HSE06 gives Mg2PdO4 in Imma a theoretical minimum vertical gap between the valence and conduction bands of 2.55 eV. r²SCAN predicts that a (110)-oriented surface of cubic Sc₄MnMgS₈ in F-43m (remark: on (110), next to Mn and S) has a r2SCAN activation energy for H₂ dissociation from the gas phase of 1.52 eV, an Ea(H₂* dissociation, r2SCAN) of 1.69 eV and an ETS for H₂ dissociation in r2SCAN of 1.52 eV. HSEsol gives tetragonal Cd₂HgMgS₄ in I-42m a theoretical band gap of 2.12 eV. r²SCAN+rVV10 gives a (100)-oriented surface of cubic MoN₂ in Fd-3m an ionization potential (IP) of 6.55 eV. r²SCAN gives a (11-20)-oriented surface of rhombohedral Os₄WHfSc₂ in R-3m a surface energy γ of 2.73 J m-2. r²SCAN+U+rVV10 gives a (001)-oriented surface of triclinic Fe₃Na₂O₆ in P-1 (remark: may be polar) a surface energy γ of 0.91 J m-2. r²SCAN gives monoclinic N₂H₈CsAgZn₄F₁₂ in Pm a net spin moment of 0.00 Bohr magnetons per atom. r²SCAN predicts that trigonal Ba₂₄IrB₈O₂₄P₇ in P3m1 has a G-modulus of 25 GPa and a Young modulus of 65 GPa. PBEsol gives a (110)-oriented surface of tetragonal Al₇IrRe₅ in I4mm an E_vac − EF of 4.61 eV. r²SCAN predicts that orthorhombic W₃Cr₂O₁₂ in Pbcn has a largest atomic magnetic moment of 2.34 Bohr magnetons, a net magnetization of 0.00 T and a lowest energy among non-FM spin configurations, referenced to FM of -12 meV per magnetic atom. r²SCAN gives the (01-11) surface of Ho2ScHfRe6Os2 in P3m1 a surface energy γ of 2.71 J m-2. HSE06 gives CsScS2 in C2/c a theoretical minimum vertical gap between the valence and conduction bands of 3.83 eV and a theoretical band gap including spin-orbit coupling of 3.82 eV.